{"compound": "one Pd atom on free-standing monolayer 1H-MoSe2 with one Mo vacancy", "system": "where it lands, in a periodic sheet of 80 atoms", "method": "r2SCAN+rVV10", "energy of the highest occupied state referenced to the atom-side vacuum level [eV]": -5.17, "ε_LUMO relative to E_vac on the atom's side [eV]": -4.58}